DFT results

Formula & Space group & Case & Method & Remark & Result & lab value \\
\hline
Ga2B2N3As & P3m1 & - & rev-vdW-DF2 & - & energy of formation -0.25 eV per atom & - \\
Hf$_5$Bi$_4$ & No. 87 & under biaxial strain of +0.8% in the (001) plane & MS0 & - & density of states within about 0.2 eV of the Fermi level 0.937 states/eV per atom & - \\
MnFeCo$_2$Ni & No. 42 & under biaxial strain of -2.4% in the (001) plane & PBEsol & - & computed band gap 0.00 eV & - \\
Mo3PtS7Te & Pm & +2.4% uniaxial strain along [100], other dimensions held & r2SCAN+D3(BJ) & - & energy relative to the unstrained cell 5.507 meV/atom; uniaxial stress, positive in tension 3.764 GPa & - \\
chalcopyrite ZnSiP2 & I-42d & +0.8% biaxial strain in the (001) plane & HSE06 & - & computed smallest direct gap 1.916 eV; hole mass (harmonic mean over directions) 0.292 m_e; energy relative to the unstrained cell 1.081 meV/atom; mean in-plane stress, positive in tension 1.123 GPa & unstrained ZnSiP2 (I-42d): hole mass 0.4 m_e (300 K, Hall effect); unstrained ZnSiP2 (chalcopyrite, I-42d): smallest direct gap 2.96 eV (298 K, at Gamma) \\
Sr$_2$SiCN$_4$ & No. 12 & under biaxial strain of -2.4% in the (001) plane, other dimensions fixed & PBEsol & - & lowest optical phonon at the zone centre (negative if imaginary) 95.40 cm⁻¹; mean electronic relative permittivity 4.139; long-wavelength refractive index (mean over directions) 2.034 & - \\
Fe6TeSSe & Cm & - & PBEsol & - & density of states within about 0.2 eV of the Fermi level 1.035 states/eV per atom; spin polarisation near the Fermi level -20.43 %; largest spin moment on one atom 2.068 μB & - \\
Si$_5$H$_{10}$N$_2$Te$_2$ & No. 15 & at 6 GPa & r2SCAN+rVV10+SOC & - & mean electron mass 0.87 electron masses & - \\
NaYZn2Ga2 & P-3m1 & - & SevenNet-l3i5 (machine-learned potential) & - & elastic constant C44 10.12 GPa; Poisson's ratio (Hill average) 0.281; longitudinal speed of sound in a polycrystal 3.371 km/s; transverse speed of sound in a polycrystal 1.861 km/s; elastic Debye temperature 222.0 K & - \\
InTaO$_4$ & No. 63 & - & HSE06 & - & longest distance from Ta to its first shell of neighbours 1.899 Å & - \\
CaZnAsI & No. 166 & - & SOGGA & doubtful & mean electronic relative permittivity 8.034; long-wavelength refractive index (mean over directions) 2.834 & - \\
WO$_3$ & No. 113 & -2.4% strain along the [001] axis, no transverse cell relaxation & LAK & doubtful & mean electron mass 0.42 electron masses & unstrained WO3 (P21/c): electron mass 0.9 m_e (298 K, approximate value) \\